Simulation summary

r2SCAN gives Pt impurity in molybdenum monophosphide (space group P6̄m2) (chemical potentials bounded by the elemental phases or spontaneous vacancy formation, competing compounds not considered) (remark: this method missed its lab check) an activation energy for P-vacancy-mediated diffusion at equilibrium under Mo-rich conditions, referenced to the most stable site of 3.35 eV and an equilibrium activation energy for diffusion by the P vacancy mechanism, relative to its most stable site (P-rich limit) of 7.15 eV.